Calculated properties

AM05 gives La2AuGe (P4/mmm) a density of states within about 0.4 eV of the Fermi level of 0.821 states/eV per atom.
HSE12 predicts that substitutional sulfur on the oxygen site (S_O) in HfZr₃O (R-3m) (1 of 7 replaced) has a density of states within about 0.4 eV of the Fermi level of 0.463 states/eV per atom.
vdW-DF3-opt2 predicts that ZrTiAg8 (C2/m) has a density of states within about 0.4 eV of the Fermi level of 0.507 states/eV per atom.
r2SCAN predicts that a neutral strontium vacancy (V_Sr) (site 1 of 2) in Sr₃HfAl₂O₉ (P-3m1) (45-atom simulation cell) has a density of states within about 0.4 eV of the Fermi level of 0.686 states/eV per atom.
SOGGA predicts that ScPd₆Bi (P4/mmm) has a density of states within about 0.4 eV of the Fermi level of 0.388 states/eV per atom.
r2SCAN+rVV10 predicts that ScCo₄Zn (F-43m) has a density of states within about 0.4 eV of the Fermi level of 0.876 states/eV per atom, a spin polarisation near the Fermi level of -53.58 % and a largest spin moment on one atom of 1.756 μB.
optB88-vdW gives substitutional lithium on the magnesium site (Li_Mg) in MgRuIrGe (F-43m) (1 of 8 replaced) a density of states within about 0.4 eV of the Fermi level of 0.501 states/eV per atom.
HSE06 predicts that substitutional tin on the hafnium site (Sn_Hf) in HfTaN₂ (P-3m1) (1 of 9 replaced) has a density of states within about 0.4 eV of the Fermi level of 0.264 states/eV per atom.